Simulation summary

Formula & Case & Theory & Remark & Emission width at 0 K (hole capture at charge -2) [eV] \\
\hline
m-HfO$_{2}$ & defect pair of a missing O atom and Sc on the Hf site, on the O site with 4 Hf neighbours at a mean 2.20 Å, net spin 0 μB at charge -1 and 1 μB at charge -2 & HISS & the pair isn't bound at some charges; the host also self-traps holes; such values missed their lab check & 0.48 \\